[r2SCAN] ClILa2O2 [P4mm, no. 99]: calculated E_gap = 4.0 eV
[HSE06] Ag3HfKSe4 [P-43m, no. 215]: calculated E_gap = 2.1 eV
[r2SCAN+D3(BJ)] Cs2Se [Fm-3m, no. 225]: calculated E_gap = 2.2 eV
[SCAN0] AlAsGa3Sb3 [Pmm2, no. 25], +2.4% (100) biaxial strain, out-of-plane dimension fixed: calculated E_gap = 1.2 eV
[AM05] Cu2Pt3Sr [P6/mmm, no. 191]: calculated E_gap = 0.0 eV
[HISS] Pt2Se3Te [P3m1], +1% uniaxial strain along [1-100]: calculated E_gap = 0.0 eV
[OFR2] Mg5O6Zn [R32, no. 155]: calculated E_gap = 2.8 eV
[r2SCAN] Cs2F4KTl [Cm, no. 8]: calculated E_gap = 4.5 eV
[HSE06] MgCa2F6 [P-31m], -1.5% uniaxial strain along [0001]: calculated E_gap = 9.0 eV
[r2SCAN] MgPb3S4 [C2/m, no. 12]: calculated E_gap = 1.0 eV
[HSE06] N3TiW2 [P63mc, no. 186]: calculated E_gap = 0.0 eV
[r2SCAN+SOC] A15 AuV3 [Pm-3n, no. 223]: calculated E_gap = 0.0 eV [experimental value: band gap 0 eV (A15, a metal, no gap)]
[PBEsol] BaSrCa2P2O [I4mm], +0.5% uniaxial strain along [001]: calculated E_gap = 0.7 eV
[LDA] Ge2SSe2Sn2Te [Pm, no. 6]: calculated E_gap = 0.7 eV
[RS-DDH] BaFNaS [P4/nmm, no. 129]: calculated E_gap = 5.3 eV
[HSE06] AlB2N3 [Imm2, no. 44]: calculated E_gap = 4.5 eV